Calculations on a sheet of HfS2Se2Ti (Pm, #6) (layer number N = 1) with PBE+D3(BJ) yield a work function of 5.5 eV.